DFT results

| compound | case | method | remark | quadrupole coupling C_Q of ⁷¹Ga [MHz] |
|---|---|---|---|---|
| a-InGaZnO$_{4}$ obtained at a quenching rate of 3 K ps⁻¹ | Ga atom (bonded to 5 O; 3.67 Å from the defect) at interstitial H (charge +1; as a hydroxyl; nearest metals Ga at 2.3 Å, Ga at 2.7 Å, In at 2.8 Å, Zn at 2.9 Å and In at 3.0 Å) | HSE06 on r²SCAN geometries | such values missed their lab check; a learned potential made the glass; includes a lasting rearrangement of the glass | 14.7 |